Simulation summary

r2SCAN run on GaSb [F-43m], interstitial H at the intrinsic stacking fault on (111), charge +1 (remark: not checked against measurements) finished: minimum segregation energy over sites in the planar fault, for the side of the polar fault on which the defect has the lower energy, negative if bound to the fault = -0.040 eV